We ran r²SCAN on HSE06 geometries on Ge on Si's site next to interstitial H in 4H-SiC in P63mc (4H polytype, charge 0, spin 1/2, on the quasi-cubic site of Si, about Cs symmetry, nucleus: Si with 4 C at 1.88 to 1.89 Å, 3.95 Å from the atom with the most spin) (remark: this charge is never the stable one; the isotropic part lacks core polarization) and found that its ²⁹Si isotropic hf coupling (A$_{xx}$ + A$_{yy}$ + A$_{zz}$)/3 is -28.3 MHz and its anisotropic ²⁹Si hyperfine constant b (A∥ = a + 2b) is -3.85 MHz.

We ran PBEsol on HSE06 geometries on a vacancy of Si next to interstitial F in diamond cubic Si in Fd-3m (charge 0, spin 1/2, about Cs symmetry, nucleus: Si with 4 Si at 2.35 to 2.36 Å, 3.74 Å from the atom with the most spin, mean of 2 alike) (remark: the isotropic part lacks core polarization) and found that its ²⁹Si isotropic hf coupling (A$_{xx}$ + A$_{yy}$ + A$_{zz}$)/3 is -26.3 MHz and its anisotropic ²⁹Si hyperfine constant b (A∥ = a + 2b) is -3.15 MHz.

When an Ir interstitial (Ir$_{i}$) in low quartz (SiO$_{2}$) (charge +1, spin 1, about C2 symmetry, nucleus: Si with 4 O at 1.60 to 1.63 Å, 3.4 Å from the atom with the most spin, mean of 2 alike) is calculated with DD-PBE0 on HSE06 geometries (remark: the isotropic part lacks core polarization), the ²⁹Si isotropic hf coupling (A$_{xx}$ + A$_{yy}$ + A$_{zz}$)/3 is 1.19 MHz and the anisotropic ²⁹Si hyperfine constant b (A∥ = a + 2b) is -0.36 MHz.

When the H-Ti pair (H$_{i}$–Ti$_{Si}$) in β-Si$_{3}$N$_{4}$ in P6$_{3}$/m, #176 (charge -2, spin 1/2, about Cs symmetry, nucleus: Si with 4 N at 1.69 to 1.76 Å, 3.28 Å from the atom with the most spin, mean of 2 alike) is calculated with DD-PBE0 on HSE06 geometries (remark: the isotropic part lacks core polarization), the ²⁹Si isotropic hf coupling (A$_{xx}$ + A$_{yy}$ + A$_{zz}$)/3 is -28.1 MHz and the anisotropic ²⁹Si hyperfine constant b (A∥ = a + 2b) is -1.21 MHz.